SrCa6Sn3N2 [Cmmm] | DFT (r2SCAN) | plasma frequency ωp: 1.47 eV | rms electron group velocity at EF: 4.15 ×10⁵ m/s | figure of merit ρ0λ: 104 ×10⁻¹⁶ Ω m² | ωp,min: 0.61 eV | maximum plasma energy ħω_p: 1.98 eV | best-axis ρλ: 58.4 ×10⁻¹⁶ Ω m²